Within PBE0-D3(BJ), gaseous CoF3 is found to have a R(Co-F), central atom-ligand of 1.716 angstrom, an IAO charge on the central Co of 1.82 e and a net atomic charge of the central cobalt atom by Bader partitioning of 1.83 e.